Computed values

Within DFT (r2SCAN), Zn substituting for Ga (site 2 of 3) in ScGa3Al3N7 in R3m (8.33% Zn) is found to have a lattice constant a of 2.963 Å, a cell length c of 50.83 Å, an average bond length at the dopant site (6 nearest neighbors) of 2.154 Å and a per-atom volume change ΔV/V_0 of 0.216 %.
Al-site Cd (Cd_{Al}) in Sr2CaPt7Al2 in R-3m (25% Cd-doped) was studied in DFT (r2SCAN), where its lattice constant a equals 5.598 Å, its cell length c equals 25.49 Å, its average bond length at the dopant site (6 nearest neighbors) equals 2.641 Å and its per-atom volume change ΔV/V_0 equals 1.538 %.
Within DFT-PBEsol, Pd-site Pt (Pt_{Pd}) (site 2 of 3) in Ba2Pd4SbBi3 in C222 (1/12 substitution) is found to have a lattice constant a of 6.843 Å, a b-axis lattice constant of 6.857 Å, a cell length c of 10.75 Å, an average bond length at the dopant site (4 nearest neighbors) of 2.761 Å and a per-atom volume change ΔV/V_0 of 0.104 %.
Within DFT (r2SCAN), N-site C (C_{N}) (next to 6 In) in YIn3N4 in Pm-3m (25% C-doped) is found to have a lattice constant a of 4.766 Å, an average bond length at the dopant site (6 nearest neighbors) of 2.383 Å and a per-atom volume change ΔV/V_0 of 2.125 %.
Within DFT (r2SCAN), N substituting for C (site 4 of 4) in Ti2TaNbC4 in Pmm2 (1 in 16) is found to have a lattice constant a of 3.112 Å, a b-axis lattice constant of 4.401 Å, a cell length c of 6.221 Å, an average bond length at the dopant site (6 nearest neighbors) of 2.246 Å and a per-atom volume change ΔV/V_0 of -0.276 %.
Within DFT-PBEsol, Ga7Al3 in C2/m is found to have a lattice constant a of 15.30 Å, a b-axis lattice constant of 3.929 Å, a cell length c of 5.888 Å, a D_calc of 5.526 g/cm^3, an average nearest-neighbor distance of 2.808 Å and a conventional unit-cell parameter β of 104.9 degrees.
Within DFT (r2SCAN), Zn3Se2Te in P3m1 is found to have a lattice constant a of 4.110 Å and a cell length c of 20.23 Å.
Within DFT (r2SCAN), InGaAs2 in C222 is found to have a lattice constant a of 5.907 Å, a b-axis lattice constant of 17.56 Å and a cell length c of 5.891 Å.
SrCd2N2 in P-3m1 was studied in DFT (r2SCAN), where its lattice constant a equals 3.806 Å, its cell length c equals 6.640 Å, its D_calc equals 6.786 g/cm^3, its average nearest-neighbor distance equals 2.405 Å and its average distance d_avg from Sr to the 6 nearest atoms equals 2.731 Å.
Within DFT (r2SCAN), Y substituting for La in LaInOSe2 in Aem2 (1 in 8) is found to have a lattice constant a of 13.43 Å, a b-axis lattice constant of 5.804 Å, a cell length c of 5.886 Å, an average bond length at the dopant site (4 nearest neighbors) of 2.261 Å and a per-atom volume change ΔV/V_0 of -1.082 %.
Within DFT-PBEsol, Ca2MnNi3As4 in C222 is found to have a lattice constant a of 5.763 Å, a b-axis lattice constant of 5.781 Å and a cell length c of 9.749 Å.
Within DFT (r2SCAN), Zr-site Ti (Ti_{Zr}) (site 3 of 3) in Zr5C3N2 in C2/m (1/15 substitution) is found to have a lattice constant a of 5.683 Å, a b-axis lattice constant of 3.283 Å, a cell length c of 13.56 Å, an average bond length at the dopant site (6 nearest neighbors) of 2.266 Å and a per-atom volume change ΔV/V_0 of -1.302 %.
Within DFT (r2SCAN), Cu2HgSnSe2Te2 in C2 is found to have a lattice constant a of 13.32 Å, a b-axis lattice constant of 6.065 Å and a cell length c of 6.054 Å.
Mg2Zr3O8 in C2/m was studied in DFT (r2SCAN), where its lattice constant a equals 9.978 Å, its b-axis lattice constant equals 6.271 Å and its cell length c equals 5.467 Å.
ordered MoSe0.5Te1.5 in P2/m was studied in r2SCAN+rVV10, where its lattice constant a equals 6.023 Å, its b-axis lattice constant equals 3.481 Å, its cell length c equals 13.99 Å, its D_calc equals 7.402 g/cm^3, its average nearest-neighbor distance equals 2.626 Å and its conventional unit-cell parameter β equals 91.01 degrees.
Within hybrid DFT (HSE06), CaAl2SiO6 in Cc is found to have a lattice constant a of 9.649 Å, a b-axis lattice constant of 8.637 Å and a cell length c of 5.271 Å.
Within DFT (r2SCAN), Au6Si in P4/mmm is found to have a lattice constant a of 4.189 Å and a cell length c of 7.032 Å.
Within DFT-PBEsol, rhombohedral perovskite LaAlO3 is found to have a lattice constant a of 5.353 Å and a cell length c of 13.05 Å. When it is measured, a = 3.792 Å (pseudocubic perovskite, single crystal, pseudocubic cell).
Sc4CSe3 in Cmmm was studied in DFT (r2SCAN), where its lattice constant a equals 7.583 Å, its b-axis lattice constant equals 10.62 Å, its cell length c equals 3.666 Å, its D_calc equals 4.822 g/cm^3, its average nearest-neighbor distance equals 2.493 Å and its average distance d_avg from Se to the 6 nearest atoms equals 2.751 Å.
Within DFT (r2SCAN), Si-site Ga (Ga_{Si}) (site 4 of 4) in SnSi2Ge3 in Pm (12.5% Ga-doped) is found to have a lattice constant a of 7.083 Å, a b-axis lattice constant of 4.011 Å, a cell length c of 9.976 Å, an average bond length at the dopant site (4 nearest neighbors) of 2.452 Å and a per-atom volume change ΔV/V_0 of 0.388 %.
Within DFT (r2SCAN), Nb5Mn4Ru in P4/mmm is found to have a lattice constant a of 3.070 Å and a cell length c of 15.41 Å.
Ti-site Gd (Gd_{Ti}) in anti-CdI2-type Ti2O (1/18 substitution) was studied in DFT-PBEsol, where its lattice constant a equals 2.994 Å, its cell length c equals 4.767 Å, its average bond length at the dopant site (3 nearest neighbors) equals 2.260 Å and its per-atom volume change ΔV/V_0 equals 3.702 %.
Within DFT (r2SCAN), Sn3Ge8Si in Pmm2 is found to have a lattice constant a of 4.139 Å, a b-axis lattice constant of 4.166 Å and a cell length c of 17.75 Å.
Within DFT (r2SCAN), Pd-site Fe (Fe_{Pd}) (next to 8 Pd and 4 Ta) in TaPd6Te in P4/mmm (1/24 substitution) is found to have a lattice constant a of 3.963 Å, a cell length c of 8.223 Å, an average bond length at the dopant site (12 nearest neighbors) of 2.727 Å and a per-atom volume change ΔV/V_0 of -0.074 %.